Bi at the Σ13 (510)[001] STGB in bcc Mo, most stable site, one solute atom per 0.76 nm² by DFT-r2SCAN => distance from the Bi solute to the nearest Mo atom 3.00 Å, Bi solute charge from Bader analysis -0.29 e, V_Voronoi of the Bi solute 20.7 Å3